According to r2SCAN+U, Li2NiTiO4 (space group P2/m) has an average volume per atom of 9.0 Å³ per atom.